Task: estimate the r²SCAN+rVV10 result for MgHgPO4 (P-1, #2).
Answer: atomic volume 13.2 Å3/atom

Task: estimate the r2SCAN meta-GGA result for ScZn2Ga3 (P4mm).
Answer: flat-surface solar absorptance 28 %, plasmonic FOM (−Re ε/Im ε) at 633 nm 0.44, reflectance at 633 nm 74 %, visible light transmission (VLT) at 10 nm film thickness 10 %, polarization contrast in reflectance at 633 nm 6 points and ratio of the second-largest to the largest principal plasma energy 1

Task: estimate the phonons alone in r²SCAN, at 300 K result for BaCo2Al9 (P6/mmm, #191).
Answer: electron mean free path at room temperature 24.7 nm

Task: estimate the r2SCAN meta-GGA result for Co2ReN3 (P4/mmm, #123).
Answer: magnetization M 0.61 μB per atom

Task: estimate the HSE06 hybrid DFT result for Cr2SnS4 (P2/m, #10).
Answer: calculated energy gap 0.00 eV

Q: What does crystal optics for second-harmonic generation (r²SCAN's bands, shifted to HSE06's gap) give for CaPbTi2O6 (Pmm2) (wavelength: 1064)?
A: The Poynting-vector walk-off ρ (optimal PM direction, λ = 1064 nm) is 0.4 °, the birefringence value (Δn) at λ = 1064 nm is 0.071 and the shortest phase-matched second-harmonic wavelength is 478 nm.

Q: What does HSE06 hybrid DFT give for Mg2MnAs2 (P-3m1, #164)?
A: The calculated energy gap is 1.11 eV.

Task: estimate the r2SCAN meta-GGA result for ScRh4PtP (P4/mmm, #123).
Answer: mass density 11.03 g/cc, ΔE vs. competing phases 58 meV/atom, cohesive energy per atom 5.76 eV/atom and N(EF) 0.73 per eV per atom